First-principles data

Task: estimate the RPBE result for a single H adatom on the Co(0001) surface.
Answer: distance to the nearest Co atom (at its lowest site) 1.75 Å, height above the clean surface's outermost atom (at its lowest site) 0.99 Å, Bader charge (at its lowest site) -0.34 e, magnitude of its Hirshfeld spin moment (at its lowest site) 0.01 μB and energy in the hcp hollow less that in the fcc hollow 0.024 eV